Simulation summary

When Ge7Si (space group P3m1) (-2.25% uniaxial strain along [11-20], other dimensions held) is calculated with GFN1-xTB (tight binding), the lowest zone-centre optic mode frequency (negative when imaginary) is 40.34 cm^-1. When CuAu-ordered GaSb0.5As0.5 is calculated with AM05, the lowest zone-centre optic mode frequency (negative when imaginary) is 60.60 cm^-1. We ran PET-MAD-S 1.6+D3(BJ) (machine-learned potential) on rhombohedral Sb2STe2 (space group R3m, rhombohedral) and found that its lowest zone-centre optic mode frequency (negative when imaginary) is 53.97 cm^-1. We ran PBEsol on orthorhombic HfGeSi2O8 (space group Cmm2, orthorhombic) and found that its lowest zone-centre optic mode frequency (negative when imaginary) is 63.47 cm^-1. When orthorhombic titanium niobium oxide TiNbO4 (space group Pmn21, orthorhombic) is calculated with MACE-MPA-0 (machine-learned potential), the lowest zone-centre optic mode frequency (negative when imaginary) is 45.68 cm^-1. We ran MACE-MPA-0 (machine-learned potential) on tetragonal intermetallic Fe2Pt2Pd3 (space group I4/mmm, tetragonal) and found that its lowest zone-centre optic mode frequency (negative when imaginary) is 58.44 cm^-1. We ran MACE-MPA-0 (machine-learned potential) on cubic tantalum cobalt germanide Ta4Co7Ge6 (space group Im-3m, cubic) and found that its lowest zone-centre optic mode frequency (negative when imaginary) is -31.44 cm^-1. When tetragonal barium strontium titanium oxide BaSrTi2O6 (space group P4/mmm, tetragonal) (+1.5% uniaxial strain along [001]) is calculated with PBE, the lowest zone-centre optic mode frequency (negative when imaginary) is -241.0 cm^-1, the one-third of the trace of the high-frequency dielectric tensor is 6.559 and the static refractive index n(0) averaged over directions is 2.561. In experiments on Ba0.5Sr0.5TiO3 (alloy, Pm-3m), the electronic permittivity is 5.43 (298 K, square of refractive index, film deposited at 25% OMR, refractive index squared) and the refractive index is 1.97 (film, at 800 nm).